DFT results

crystal; space group; theory; result
Ba2Mg6SnSi2; Cm; SevenNet-l3i5 (machine-learned potential); compression modulus 36 GPa
CaZrTeO6; P312; BEEF-vdW; "elastic constant C33 96.25 GPa; elastic constant C44 34.44 GPa; Hill-averaged Poisson ratio 0.289; aggregate compressional wave velocity VP 5.695 km s⁻¹; S-wave velocity of the polycrystalline material 3.102 km s⁻¹; Debye temperature ΘD from the average sound velocity 424.3 K"